Computed values

* GaN (gallium(III) nitride), vacancy on the N sublattice, charge 0, spin 1/2, about Cs symmetry, nucleus: Ga with 4 N at 1.94 to 1.96 Å, 6.05 Å from the atom with the most spin, mean of 2 alike: r2SCAN on HSE06 geometries (remark: the isotropic part lacks core polarization; in a test radical the isotropic part was over 25% off the all-electron value) A_iso(⁶⁹Ga) 31.3 MHz, ⁶⁹Ga anisotropic hyperfine parameter b (A∥ = a + 2b) 2.30 MHz
* InGaZnO4 (IGZO) (P2/m), F–F defect pair (F_O–F_i), Ga and Zn ordered in rows, charge +1, spin 1/2, on the O site with 2 Ga and 2 Zn at a mean 1.99 Å, about C1 symmetry, nucleus: Ga with 5 O at 1.89 to 2.09 Å, 3.5 Å from the atom with the most spin: DD-PBE0 on HSE06 geometries (remark: the isotropic part lacks core polarization) A_iso(⁶⁹Ga) -55.2 MHz, ⁶⁹Ga anisotropic hyperfine parameter b (A∥ = a + 2b) 1.77 MHz
* β-gallium(III) oxide, interstitial C atom, charge +3, spin 1/2, about Cs symmetry, nucleus: Ga with 4 O at 1.79 to 1.97 Å, 2.4 Å from the atom with the most spin, mean of 2 alike: DD-PBE0 on HSE06 geometries (remark: this charge is never the stable one; the isotropic part lacks core polarization) A_iso(⁶⁹Ga) -47.2 MHz, ⁶⁹Ga anisotropic hyperfine parameter b (A∥ = a + 2b) 3.89 MHz